{"compound": "InAl7N8", "space_group": "Cm", "system": "Ca on In's site, an ordered alloy", "method": "DFT-HSE06", "closest calcium–nitrogen distance, charge state +1 [angstrom]": 2.15, "Δr(Ca) from the lattice site, q = +1 [angstrom]": 0.15, "closest calcium–nitrogen distance, charge state 0 [angstrom]": 2.16, "Δr(Ca) from the lattice site, q = 0 [angstrom]": 0.13}
{"compound": "β-silicon nitride", "system": "Ca_Si", "method": "DFT-r2SCAN", "closest calcium–nitrogen distance, charge state 0 [angstrom]": 2.24, "Δr(Ca) from the lattice site, q = 0 [angstrom]": 2.25, "closest calcium–nitrogen distance, charge state -1 [angstrom]": 2.26, "Δr(Ca) from the lattice site, q = -1 [angstrom]": 2.13, "closest calcium–nitrogen distance, charge state -2 [angstrom]": 2.12, "Δr(Ca) from the lattice site, q = -2 [angstrom]": 0.19}